Simulation summary

Task: estimate the Slack's formula on r2SCAN's elastic constants result for loellingite FeAs2.
Answer: κL (Slack, 300 K) 63.7 W/m·K